Calculated properties

When N–Si bond cleavage in adsorbed SiN on Ir(111), leaving N* and Si* is calculated with r2SCAN+rVV10//rev-vdW-DF2 (remark: the same calculation in rev-vdW-DF2 missed its lab check), the reaction barrier measured from the adsorbed reactant is 0.29 eV. We ran optB88-vdW//rev-vdW-DF2 on the dissociation of adsorbed Rh(CH2CHCH2)3 into adsorbed Rh(CH2CHCH2)2(CH2CHCH) and H on NH-precovered Rh(111) (5.7 NH per nm²) (in-plane cell area 1.57 nm²) (remark: the same calculation in rev-vdW-DF2 missed its lab check on clean surfaces' barriers; the barrier may be too low, as DFT didn't follow the whole path; DFT didn't follow the whole path) and found that its reaction barrier measured from the adsorbed reactant is 1.06 eV. We ran optB88-vdW//rev-vdW-DF2 on the elementary step SiH2CH2CHCH2* → SiHCH2CHCH2* + H* at the Co/Si-terminated (110) surface of CoSi2 (remark: the same calculation in rev-vdW-DF2 missed its lab check) and found that its reaction barrier measured from the adsorbed reactant is 0.41 eV. When the dissociation of adsorbed SiF3CH3 into adsorbed CH3 and SiF3 on the Si-terminated NiSi2(111) surface is calculated with rev-vdW-DF2 (remark: this method missed its lab check), the reaction barrier measured from the adsorbed reactant is 1.77 eV and the TS energy vs. gas-phase reactant is 1.50 eV. We ran optB88-vdW//rev-vdW-DF2 on the reaction Ti(CH3)2Cp2* → Ti(CH3)Cp2* + CH3* on Al-terminated Al3Ti(110) (remark: the same calculation in rev-vdW-DF2 missed its lab check; it probably has a faster way to split; an earlier saddle may be higher) and found that its reaction barrier measured from the adsorbed reactant is 0.22 eV and its TS energy vs. gas-phase reactant is -0.52 eV. When the reaction NbH3Cp2* → NbH3(cyclo[CCHCHCHCH])(Cp)* + H* on Si-terminated NbSi2(10-12) is calculated with RPBE//rev-vdW-DF2 (remark: the barrier may be far too high, as the path may not begin at the reactant's lowest pose), the reaction barrier measured from the adsorbed reactant is 0.83 eV and the TS energy vs. gas-phase reactant is 0.67 eV. When the reaction Pt(CH3)2(cod)* → Pt(CH2)(CH3)(cod)* + H* on Si-terminated PtSi(011) (axes b < a < c) (cod: 1,5-cyclooctadiene) is calculated with r2SCAN+rVV10//rev-vdW-DF2 (remark: the same calculation in rev-vdW-DF2 missed its lab check; it probably has a faster way to split), the reaction barrier measured from the adsorbed reactant is 1.29 eV and the TS energy vs. gas-phase reactant is -1.20 eV. When CH3C(C)CHC(C)CH3(a) → CH3C(C)CH(a) + CH3CC(a) on Ru(0001) precovered with 2.0 × 10¹⁴ CN/cm² (in-plane cell area 1.02 nm²) is calculated with rev-vdW-DF2 (remark: this method missed its lab check on clean surfaces' barriers), the reaction barrier measured from the adsorbed reactant is 1.46 eV, the reverse activation barrier from the separately adsorbed products is 0.94 eV and the ΔΔE_TS (covered − clean, each vs. gas phase) is 0.01 eV.